Crystal  Theory  Remark  Segregation energy from the same defect in bulk WSi2 (negative if bound) [eV]
diffusion of the interstitial C along the (114)[1-10] symmetric tilt grain boundary in C11b WSi2  PBEsol  not checked against measurements  -2.72